Simulation summary

crystal, space group, system, method, remark, result, experimental value
YInB₂N₄, "Pmmm, orthorhombic", -, DFT (PBEsol), -, "near-Fermi-level density of states (DOS, window half-width ≈ 0.2 eV) 0.380 states/eV per atom", -
CoNi₃Si₄, "R3, rhombohedral", -1% strain applied along the [0001] axis, DFT (r2SCAN), -, "near-Fermi-level density of states (DOS, window half-width ≈ 0.2 eV) 0.233 states/eV per atom; total energy per atom referenced to zero strain 0.824 meV per atom; axial stress under uniaxial loading (tensile positive) -2.544 GPa", -
CaTiO₂Te, "P3m1, trigonal", -, DFT (r2SCAN), -, "near-Fermi-level density of states (DOS, window half-width ≈ 0.2 eV) 0.184 states/eV per atom", -
ordered Sn₀.₆Ge₀.₄, "P4/mbm, tetragonal", -, revTPSS, -, "near-Fermi-level density of states (DOS, window half-width ≈ 0.2 eV) 0.477 states/eV per atom", -
SnIn2Te4, R-3m, -, DFT (LDA), -, "near-Fermi-level density of states (DOS, window half-width ≈ 0.2 eV) 0.357 states/eV per atom", -
NiSbTe₄, "P2/m, monoclinic", "(010) plane strained biaxially by +1.6%, remaining dimensions unchanged", LDA (VWN), -, "near-Fermi-level density of states (DOS, window half-width ≈ 0.2 eV) 0.599 states/eV per atom", -
NiMn, "P6̄m2, hexagonal", -, DFT (PBE), not the ground state; doubtful, "near-Fermi-level density of states (DOS, window half-width ≈ 0.2 eV) 1.492 states/eV per atom; mean magnitude of the group velocity on the Fermi surface 2.690 10⁵ m/s", -
IrAl₂, "P4/mmm, tetragonal", +3% (001) biaxial strain, DFT (LDA), -, "near-Fermi-level density of states (DOS, window half-width ≈ 0.2 eV) 0.359 states/eV per atom; mean magnitude of the group velocity on the Fermi surface 7.674 10⁵ m/s", -
VPtTe₄, "C2/m, monoclinic", "uniaxial ε_[001] = -2.25%, ε⊥ = 0", PBE+D3(BJ), -, "near-Fermi-level density of states (DOS, window half-width ≈ 0.2 eV) 0.557 states/eV per atom; spin polarization near the Fermi level 42.01 %; largest local spin magnetic moment μ_spin 1.430 μB; total energy per atom referenced to zero strain 4.366 meV per atom; axial stress under uniaxial loading (tensile positive) -2.421 GPa", -
InNaO, P4/mmm, "+2.4% biaxial strain in the (001) plane, other dimensions held", DFT (LDA), -, "near-Fermi-level density of states (DOS, window half-width ≈ 0.2 eV) 0.216 states/eV per atom; mean magnitude of the group velocity on the Fermi surface 5.501 10⁵ m/s; total energy per atom referenced to zero strain 6.198 meV per atom; mean in-plane stress (negative in compression) 2.421 GPa", -
VPtNi, "Imm2, orthorhombic", -2.4% (010) biaxial strain, DFT (PBEsol), -, "near-Fermi-level density of states (DOS, window half-width ≈ 0.2 eV) 0.784 states/eV per atom; mean magnitude of the group velocity on the Fermi surface 3.842 10⁵ m/s", -
PbIn, "R3̄m, rhombohedral", -, DFT (PBEsol), -, "near-Fermi-level density of states (DOS, window half-width ≈ 0.2 eV) 0.448 states/eV per atom; mean magnitude of the group velocity on the Fermi surface 12.19 10⁵ m/s", -
Li₂BaGa₂, "I4/mmm, tetragonal", -, DFT (PBEsol), -, "near-Fermi-level density of states (DOS, window half-width ≈ 0.2 eV) 0.392 states/eV per atom", -
NaMoO₂, "R3̄m, rhombohedral", +2.4% (0001) biaxial strain, DFT (r2SCAN), -, "near-Fermi-level density of states (DOS, window half-width ≈ 0.2 eV) 0.296 states/eV per atom; mean magnitude of the group velocity on the Fermi surface 6.164 10⁵ m/s", -
WN, "P6₃/mmc, hexagonal", "(0001) plane strained biaxially by -4.5%, remaining dimensions unchanged", DFT (r2SCAN), -, "near-Fermi-level density of states (DOS, window half-width ≈ 0.2 eV) 0.289 states/eV per atom; total energy per atom referenced to zero strain 139.6 meV per atom; mean in-plane stress (negative in compression) -54.80 GPa", -
K, Fm-3m, -, DFT (PBE), -, "near-Fermi-level density of states (DOS, window half-width ≈ 0.2 eV) 0.770 states/eV per atom; mean magnitude of the group velocity on the Fermi surface 8.085 10⁵ m/s; total energy with respect to the body-centered cubic phase -3.11 meV per atom", -
Ti3Sn, Fm-3m, -, DFT (r2SCAN), -, "near-Fermi-level density of states (DOS, window half-width ≈ 0.2 eV) 0.534 states/eV per atom; mean magnitude of the group velocity on the Fermi surface 2.573 10⁵ m/s; spin polarization near the Fermi level -27.38 %; largest local spin magnetic moment μ_spin 1.300 μB", -
ordered PtGe₀.₅Si₀.₅, "P4/mmm, tetragonal", -, PBEsol+SOC, -, "near-Fermi-level density of states (DOS, window half-width ≈ 0.2 eV) 0.520 states/eV per atom; mean magnitude of the group velocity on the Fermi surface 5.991 10⁵ m/s", -
CaTe₃, "P4/mmm, tetragonal", -, PBE+D3(BJ), doubtful, "near-Fermi-level density of states (DOS, window half-width ≈ 0.2 eV) 0.281 states/eV per atom", -
InAuO, "Cmme, orthorhombic", under 6 GPa pressure, PBE+D3, -, "near-Fermi-level density of states (DOS, window half-width ≈ 0.2 eV) 0.112 states/eV per atom", -
TaRu2Al, P4/mmm, -, DFT (r2SCAN), -, "near-Fermi-level density of states (DOS, window half-width ≈ 0.2 eV) 0.204 states/eV per atom; mean magnitude of the group velocity on the Fermi surface 5.014 10⁵ m/s", -
Sn₂PbSi, "Pmm2, orthorhombic", -1.5% (001) biaxial strain, LDA (VWN), doubtful, "near-Fermi-level density of states (DOS, window half-width ≈ 0.2 eV) 0.150 states/eV per atom", -
SnSe, P63/mmc, -, r2SCAN+rVV10, -, "near-Fermi-level density of states (DOS, window half-width ≈ 0.2 eV) 0.170 states/eV per atom; mean magnitude of the group velocity on the Fermi surface 6.445 10⁵ m/s; VRH shear modulus G 24.24 GPa; Hill-averaged Young's modulus 62.93 GPa; E − E(Pnma) 106.1 meV per atom; Poisson's ratio νH in the Hill approximation 0.298", "SnSe (α, Pnma): shear modulus 16 GPa, Young's modulus 39 GPa, Poisson's ratio 0.22"
V₂CSi, "R3̄m, rhombohedral", -, revPBE, -, "near-Fermi-level density of states (DOS, window half-width ≈ 0.2 eV) 1.034 states/eV per atom; mean magnitude of the group velocity on the Fermi surface 2.757 10⁵ m/s", -
Zr2NiZnAl2, C2/m, -3% biaxial strain in the (001) plane, DFT (PBEsol), -, "near-Fermi-level density of states (DOS, window half-width ≈ 0.2 eV) 0.640 states/eV per atom; total energy per atom referenced to zero strain 20.82 meV per atom; mean in-plane stress (negative in compression) -7.339 GPa", -
L12 PaIr₃, -, +2.4% (001) biaxial strain, optB86b-vdW, -, "near-Fermi-level density of states (DOS, window half-width ≈ 0.2 eV) 0.523 states/eV per atom; mean magnitude of the group velocity on the Fermi surface 5.781 10⁵ m/s; total energy per atom referenced to zero strain 24.68 meV per atom; mean in-plane stress (negative in compression) 9.435 GPa", -
Nb2Cr2CN, P4mm, -4.5% uniaxial strain along [100], SCAN, -, "near-Fermi-level density of states (DOS, window half-width ≈ 0.2 eV) 0.361 states/eV per atom", -
MoMn, Cmmm, -0.5% uniaxial strain along [100], PW91, -, "near-Fermi-level density of states (DOS, window half-width ≈ 0.2 eV) 0.992 states/eV per atom; mean magnitude of the group velocity on the Fermi surface 4.317 10⁵ m/s; spin polarization near the Fermi level 38.39 %; largest local spin magnetic moment μ_spin 1.529 μB", -
MnFeNi₂, "I4̄m2, tetragonal", -, DFT (PBEsol), -, "near-Fermi-level density of states (DOS, window half-width ≈ 0.2 eV) 0.783 states/eV per atom; mean magnitude of the group velocity on the Fermi surface 2.847 10⁵ m/s; spin polarization near the Fermi level -28.09 %; largest local spin magnetic moment μ_spin 3.142 μB", -
IrNiGe, P63/mmc, -, rev-vdW-DF2, -, "near-Fermi-level density of states (DOS, window half-width ≈ 0.2 eV) 0.556 states/eV per atom", -
ScCuMn₂S₄, "P4/mmm, tetragonal", under 4 GPa pressure, DFT (PBE), -, "near-Fermi-level density of states (DOS, window half-width ≈ 0.2 eV) 0.503 states/eV per atom; spin polarization near the Fermi level 31.11 %; largest local spin magnetic moment μ_spin 1.211 μB", -
Ni₃Au₃Sn₂, "Pm, monoclinic", +1% (001) biaxial strain, DFT (r2SCAN), "doubtful: the average over energy may be far from the value at the Fermi level itself, and can even change the other way", "near-Fermi-level density of states (DOS, window half-width ≈ 0.2 eV) 0.483 states/eV per atom", -